Computed values

With PBEsol, we obtain for a rhombohedral ZnSiCS(11-20) slab [R3m, No. 160] (4.9 Å film) a mean NN distance of 1.949 Å, a slab thickness between the outermost nuclei of 4.114 Å and a minimum atomic pair distance r_min of 1.790 Å.
Calculations on an orthorhombic WTi(010) slab [Cmmm, No. 65] (11.4 Å film) with PBE yield a mean NN distance of 2.704 Å, a slab thickness between the outermost nuclei of 9.210 Å and a minimum atomic pair distance r_min of 2.641 Å.
Calculations on a (110) slab of hawleyite (CdS) (10.3 Å film) with PBEsol yield a mean NN distance of 2.483 Å, a slab thickness between the outermost nuclei of 8.553 Å and a minimum atomic pair distance r_min of 2.449 Å.
Calculations on the (010) surface of MnFeCo2 [Imm2] (4.0 Å film) with PBEsol yield a mean NN distance of 2.336 Å, a slab thickness between the outermost nuclei of 2.409 Å and a minimum atomic pair distance r_min of 2.297 Å.
Calculations on a monoclinic VTaO5(010) slab [P2_1/m, No. 11] (5.6 Å film) with PBE yield a mean NN distance of 1.766 Å, a slab thickness between the outermost nuclei of 5.523 Å and a minimum atomic pair distance r_min of 1.583 Å.
With PBE, we obtain for a (111)-oriented film of Fe (about 8 Å thick, with Ni for the outermost Fe) a mean NN distance of 2.392 Å, a vertical distance between the top and bottom atoms of 7.127 Å and a nearest-neighbour separation between a substitutional atom and the host film of 2.320 Å.
Calculations on a tetragonal Al2NiPt(110) slab [P4/mmm, No. 123] (4.2 Å film) with PBEsol yield a mean NN distance of 2.481 Å, a slab thickness between the outermost nuclei of 2.140 Å and a minimum atomic pair distance r_min of 2.445 Å.
Calculations on a trigonal Nb2HfCN2(10-10) slab [P-3m1, No. 164] (5.5 Å film) with PBEsol yield a mean NN distance of 2.030 Å, a slab thickness between the outermost nuclei of 4.203 Å and a minimum atomic pair distance r_min of 2.010 Å.